formula  symmetry  functional  formation enthalpy [eV per atom]
Na2AlScTe4  P2/m  GGA-PBEsol  -0.87